According to HISS, an N vacancy near the interface of Si3N4 on the polar faces of GaN (5.1 Å into the amorphous Si3N4 from interface 1, the Ga face, (0001), of GaN against Si3N4, total charge +1, reaction: among the atoms of the N vacancy + H2, a step that breaks Si-N, Si-N and H-H and forms H-Si, N-Si, Si-H, Si-H and Si-N) (remark: one path at one site in one model; a more direct path may be much lower; not checked against measurements) has a forward reaction barrier of 0.58 eV.
According to ωB97M-V/C-PCM//B3LYP-D4, the acidic hydrolysis of the Si-Si bond of Si(SiH₃)(OH)₂-SiH₃ (Si cluster model) by H₃O⁺(aq) (reactants plus 3 explicit H2O, etchant conc. 1 M, direct non-adduct route) (remark: this method missed its lab check; the change with temperature is unreliable; probably too high, as the hydronium must stay beside the bond) has a decadic logarithm of the Eyring–Polanyi rate per bond in s⁻¹ at 80 °C with etchant at 1 mol dm⁻³ of -11.9 and a decadic logarithm of the Eyring–Polanyi rate per bond in s⁻¹ at 160 °C with etchant at 1 mol dm⁻³ of -9.3.
According to HSE06, amorphous InGaZnO₄ containing one interstitial O₂ molecule (site next to a void, relaxing at q = 0 to triplet O₂ with no O–metal bonds) (remark: a learned potential made the glass; not checked against measurements, and a related check on crystals missed; one site in one model; includes a lasting rearrangement of the glass) has a U_eff of 0.75 eV.
At the LDA level, tetragonal (P42/nmc) ZrO2 with Ge on 6.25% of the cation sites (clamped to the polar phase's (111) plane at +1% biaxial strain, in its own lowest orientation, one quasi-random Zr30Ge2O64 cell) (remark: not checked against measurements) shows an ε_∞ (mean) of 5.49.
At the transition-state theory on optB88-vdW//r²SCAN+rVV10 level, the reaction [CH3S]* + Hf(NMe2)4 → NMe2* + [CH3S]Hf(NMe2)3 (Hf(NMe2)4 = tetrakis(dimethylamido)hafnium) at a full inhibitor layer of methanethiol (bound by MeSH → CH3S* + ½ H2; 6.1 per nm²) on Cu(111) (clean surface) (10 Pa gas pressure, 1.48 nm² cell) (remark: not checked against measurements; a lower path may exist; an unconfirmed saddle; the separated products may be too high; with estimated vibrations) shows a log10 of the site-normalised net rate (s⁻¹) at 150 °C, parallel reactions not considered of -24.7, a log10 of the site-normalised net rate (s⁻¹) at 250 °C, parallel reactions not considered of -21.0 and a log10 of the site-normalised net rate (s⁻¹) at 350 °C, parallel reactions not considered of -18.5.
According to HISS, F on O's site in amorphous In-Ga oxide (In:Ga = 1:1) (remark: a learned potential made the glass; not checked against measurements; some sites trap no further electrons; some of its traps are shallow in r2SCAN, and may ionise in a larger cell) has a std. dev. of the charge-state transition level ε(+1/-1) over sites of 0.34 eV.
At the r²SCAN + Boltzmann transport with a constant relaxation time level, Zr₃Ga₅ in Cmcm (at the r2SCAN equilibrium geometry, lattice constants ordered b < a < c) (remark: this method missed its lab check on Hall coefficients for a constant mean free path) shows an ordinary low-field Hall coefficient R_H for B ∥ a at 295 K (negative for electrons) of 6.69 ×10⁻¹⁰ m³/C, a low-field ordinary Hall constant at 295 K for a field applied along the b direction (positive if hole-like) of 4.26 ×10⁻¹⁰ m³/C, a low-field ordinary Hall coeff. (295 K, B ∥ c, n-type negative) of 4.18 ×10⁻¹⁰ m³/C and an orientation-averaged normal Hall coefficient at 295 K (low field, negative for n-type conduction) of 5.04 ×10⁻¹⁰ m³/C.
At the r²SCAN+rVV10//rev-vdW-DF2 level, the dissociation step *Ir(CH₂CHCH₂)(CO)₂ → *Ir(CO)₂ + *CH₂CHCH₂ on the (110) facet of IrAl terminated by both Al and Ir (remark: the same calculation in rev-vdW-DF2 missed its lab check) shows an E_TS − E_IS, with the adsorbed reactant as initial state of 1.05 eV.
At the r²SCAN on r²SCAN+rVV10 geometries level, a Cl atom (bonded to Hf, and to Zr of the surface; one of 2 alike) of intact adsorbed HfCl4 on (1̄11)-oriented monoclinic ZrO₂ after surface hydroxylation (4.5 × 10¹⁴ OH/cm² in bridging sites) (at a coverage of 0.75/nm²) (remark: a bond of the surface opens) shows a ground-state q_Bader(Cl) of -0.67 e, an atoms-in-molecules (AIM) charge on Cl with the core vacancy present and its charge counted of 0.03 e, a gain in QTAIM electron population of the adsorbate due to the core hole (exaggerates the charge transfer) of 0.17 and a spread of the Cl 2p3/2 initial-state shifts across like atoms (highest minus lowest) of 0.08 eV.
At the HSE06 ΔSCF on r²SCAN+rVV10 geometries level, an O atom (in C4H10AlO4; bonded to H and O; accepting an H bond from O, donating an H bond to O) of the adsorbed product of the step O-AlMe(OiPr)* + O3 → O-Al(OiPr)(CH2-OOOH)* (earlier: AlMe2(OiPr) monomer binds at O-H and loses Me as CH4) on hydroxylated α-cristobalite SiO₂(101) (single silanols, 4.9 OH/nm²) (at a coverage of 0.61/nm²) (remark: its lab check passed, but had no case like this; the product may have lower forms; less sure, as electrons probably drifted into a level that the hole pulls down) shows an O 1s core-electron binding energy (CEBE) from the adsorbate-free substrate's vacuum level on a scale anchored to one measured line of 539.57 eV and an E_B(O 1s) − E_B(substrate O 1s) of 1.62 eV.
According to r²SCAN ΔSCF on r²SCAN+rVV10 geometries, a C atom (in C9H24HfN3; bonded to 3 H and C; one of 3 alike) of the adsorbed product of the step O-H* + Hf(NEtMe)4 → O-Hf(NEtMe)3* + HNEtMe on hydroxylated monoclinic HfO2(-111), with 2.3 terminal OH and 2.3 bridging OH per nm² (coverage 0.76 per nm²) (remark: its lab check passed, but had no case like this; the product may have lower forms) has a C 1s core-electron binding energy (CEBE) from the adsorbate-free substrate's vacuum level on a scale anchored to one measured line of 289.96 eV.
At the RPBE//rev-vdW-DF2 level, the surface reaction Ti(CH₃)(NH₃)Cl₃_ads → Ti(CH₃)(NH₂)Cl₃_ads + H_ads on TiN(100), N/Ti termination (remark: this method puts whole depositions too far uphill) shows a reaction energy for separately adsorbed reactants and products of 0.49 eV.
According to RPBE on rescaled rev-vdW-DF2 geometries, atomic N on the Si-terminated tetragonal WSi2(112) surface (N areal density 1.2 nm⁻², minimum-energy site) (remark: the same calculation in rev-vdW-DF2 missed its lab check on pure metals) has a N adsorbate formation energy relative to NH₃(g) less 3/2 H₂(g) (negative means exothermic) of 0.25 eV.
According to DD-PBE0 on HSE06 geometries, Cl on O's site next to interstitial H in α-Al2O3 in R-3c (charge +1, spin 1/2, about C1 symmetry, nucleus: O with 4 Al at 1.86 to 1.98 Å and 1 H at 2.03 Å, 2.03 Å from the atom with the most spin) (remark: this charge is never the stable one) has an isotropic ¹⁷O hyperfine constant A_iso of -35.4 MHz, an anisotropic part b of the ¹⁷O hyperfine interaction (A∥ = a_iso + 2b) of -9.19 MHz, a ¹⁷O quadrupole coupling constant of 2.23 MHz and a net spin within the atom's Voronoi cell of 0.049 electrons.
At the HSE06 level, Si on Zr's site in a stack of orthorhombic Hf0.5Zr0.5O2 between W(001) electrodes with 6.0 more O per nm² (interface 1, orthorhombic Hf₀.₅Zr₀.₅O₂ side, 3.5 Å from the electrode's outermost atomic plane, site with 7 bonds to O, sheet density 7.5×10¹³ cm⁻²) (remark: one site in one model; the defect moves or rebonds away from this site) shows an electrons donated by the defect to the electrode (Bader) of -0.04 and a QTAIM atomic charge of Si of 3.28 e.
According to r²SCAN+rVV10//rev-vdW-DF2, the reaction WH(Cp)* → WH* + (Cp)* on W(110) (remark: the same calculation in rev-vdW-DF2 missed its lab check) has an E_TS − E_IS, with the adsorbed reactant as initial state of 0.69 eV.
According to r²SCAN+rVV10//rev-vdW-DF2, loss of the CH₃C(O)CHC(CH₂)O ligand from Pt(CH₃C(O)CHC(CH₂)O)* to the Pt(111) surface, leaving Pt* (remark: this method puts whole depositions too far uphill) has a reaction energy for separately adsorbed reactants and products of 0.46 eV.
At the RPBE//r²SCAN+rVV10 level, the ligand transfer F* + Si(CH3)4 → CH3* + SiF(CH3)3, which hands CH3 to a top Ca atom (originally bonded to 7 F) on CaF2(111) (1.52 nm² cell) (remark: r2SCAN+rVV10 missed its lab check on barriers; a lower path may exist) shows an energy barrier from the adsorbed state of 2.84 eV, a TS energy relative to separated reactants of 3.07 eV, a reverse barrier from the adsorbed products of 1.03 eV and an effective activation energy E_a,eff (largest uphill climb from any state to a later one, desorption included) of 3.07 eV.
According to r²SCAN + T-matrix and Boltzmann transport, a substitutional W atom (WGe) in diamond-cubic germanium (defect conc. 1E20/cm³, zero charge, 2 unpaired e⁻) (remark: this method missed its lab check; leaves out scattering by the defect's spin or reorientation) has a defect contribution to the mean phonon scattering rate at 0.5 THz of 0.059 ns⁻¹, a defect contribution to the mean phonon scattering rate at 1 THz of 1.2 ns⁻¹, a defect contribution to the mean phonon scattering rate at 1.5 THz of 13 ns⁻¹, a defect contribution to the mean phonon scattering rate at 2 THz of 110 ns⁻¹, a defect contribution to the mean phonon scattering rate at 3 THz of 60 ns⁻¹ and a defect contribution to the mean phonon scattering rate at 4 THz of 15 ns⁻¹.
According to r2SCAN, an In atom (bonded to 5 O; 3.67 Å from the defect) at interstitial H (charge -1; as a hydroxyl; nearest metals In at 2.3 Å, In at 2.7 Å, Zn at 2.8 Å, In at 2.8 Å and Zn at 3.0 Å) in amorphous In-Zn oxide (In:Zn = 1:1) (remark: such values missed their lab check, which had only other elements; a learned potential made the glass; it may ionize in a larger cell; metals trap two of the electrons, and in HSE06 such forms are almost never as stable as charge +1; includes a lasting rearrangement of the glass) has a ¹¹⁵In C_Q of -164 MHz and a quadrupolar asymmetry parameter η_Q of 0.58.
At the RPBE on r²SCAN geometries level, iridium on an osmium site at an I2-type (0001) stacking fault in osmium in P6₃/mmc (remark: not checked against measurements) shows a segregation energy at the site closest to the fault plane (negative = bound) of -0.179 eV.
At the r2SCAN level, interstitial B (Bᵢ) diffusion in zinc-blende indium phosphide (path: the lowest for long-range travel, charge +1) shows a migration energy barrier of 0.76 eV.
According to HSE06 (partly with r²SCAN force constants) + T-matrix and Boltzmann transport, a H interstitial (Hᵢ) in B3 aluminum arsenide (defect charge -1, concentration 1e20 cm⁻³, carrier-phonon scattering not included) (remark: the same calculation in r2SCAN missed its lab check on dopants that give free carriers; the defect's scattering is probably a little low) has a lattice contribution to the thermal conductivity at 200 K of 57.3 W/m·K, a lattice contribution to the thermal conductivity at 400 K of 32.8 W/m·K and a lattice contribution to the thermal conductivity at 600 K of 23.5 W/m·K.
According to PBE0-D3(BJ), the gas-phase reaction InH → In + H has a r(In-H), leaving ligand, reactant geometry of 1.851 angstrom, a total Wiberg-Mayer bond order to the leaving ligand of 0.94, a relaxed force constant (1/compliance constant) of the scissile bond of 124 N/m, a total Bader charge of the departing ligand in the reactant complex of -0.50 e and an electronic bond dissociation energy without fragment relaxation of 255 kJ/mol.